First-principles data

According to GGA-PBEsol, ordered Sn0.5Si0.5C [No. 156] has an elastic constant C13 of 62.21 GPa, an elastic constant C33 of 416.6 GPa and an elastic constant C44 of 93.93 GPa.
At the optB88-vdW level, ordered In0.25Ga0.75Se0.5S0.5 [No. 156] shows an elastic constant C13 of 12.50 GPa, an elastic constant C33 of 41.06 GPa and an elastic constant C44 of 8.75 GPa.
At the GFN1-xTB (tight binding) level, ordered Sn0.2Si0.8C [No. 156] shows an elastic constant C13 of 80.92 GPa, an elastic constant C33 of 423.4 GPa and an elastic constant C44 of 92.04 GPa.
At the GGA-PBEsol level, ZnGeN2 (zinc germanium nitride) [No. 166] shows an elastic constant C13 of 94.14 GPa, an elastic constant C33 of 419.9 GPa, an elastic constant C44 of 54.47 GPa, an isotropic Poisson ratio (VRH) of 0.297, a longitudinal acoustic velocity (polycrystalline average) of 6.950 km s⁻¹ and a shear sound speed (polycrystalline) of 3.732 km s⁻¹.